Simulation summary

When Ba3Sr5Si16 (Pm) is calculated with DFT (LDA) (remark: doubtful: it includes the strain energy of another functional's geometry), the energy of mixing from BaSi2 and SrSi2 in the Pnma structure is 28.72 meV/atom.

We ran DFT (LDA) on Ba7SrSi16 (Pm, no. 6) (remark: doubtful: it includes the strain energy of another functional's geometry) and found that its energy of mixing from BaSi2 and SrSi2 in the Pnma structure is -1.698 meV/atom.